Calculated properties

[DFT-r2SCAN] rhombohedral MnAgAu4Al2 (space group R-3m, No. 166): resistivity–mean free path product along the worst axis = 17.5 ×10⁻¹⁶ Ω m²
[DFT-r2SCAN] rhombohedral Zr2Pd3Au3 (space group R32, No. 155): Zr 4d electron count per atom (filled states) = 3.0, centre of gravity of the occupied Zr 4d states with respect to the Fermi energy = -2.62 eV, Pd 4d electron count per atom (filled states) = 9.3, centre of gravity of the occupied Pd 4d states with respect to the Fermi energy = -2.82 eV, Au 5d electron count per atom (filled states) = 9.6, centre of gravity of the occupied Au 5d states with respect to the Fermi energy = -4.87 eV